Computed values

1. InAl2Sb2As (Imm2): RPBE calculated band gap 0.54 eV
2. ordered Sn0.1Si0.9 (I-4), lattice parameters set to GeSi9 values: HSE06@PBE calculated band gap 1.06 eV